First-principles data

Substitutional technetium on the aluminum site in AlN (charge +2, spin 1, about C3v symmetry, nucleus: N with 4 Al at 1.88 to 1.96 Å, 2.92 Å from the atom with the most spin) was studied in r2SCAN on HSE06 geometries (remark: in a test radical the isotropic part was over 25% off the all-electron value), where its ¹⁴N Fermi contact hyperfine constant equals -0.61 MHz and its ¹⁴N anisotropic hyperfine constant b (A∥ = a + 2b) equals 0.10 MHz.